Simulation summary

compound	symmetry	method	result
lithium hexafluoroiridate(IV) (Li2IrF6)	P-31m, No. 162	r2SCAN meta-GGA	largest atomic moment 0.51 μB; magnetisation 0.00 T; lead of parallel spins over the best other order -5 meV per magnetic atom
Zn3Ni2Mn4O12	C2/c	r²SCAN+U	largest atomic moment 3.34 μB; magnetisation 0.54 T; lead of parallel spins over the best other order -15 meV per magnetic atom
Ti3SnN	Pm-3m, No. 221	r2SCAN meta-GGA	density 6.17 g/cm³; energy above competing phases 96 meV/atom; cohesive energy 5.40 eV/atom; states at Fermi level 0.74 per eV per atom
Sc2OTe2	C2/m	r2SCAN meta-GGA	density 4.94 g/cm³; energy above competing phases 69 meV/atom; cohesive energy 5.27 eV/atom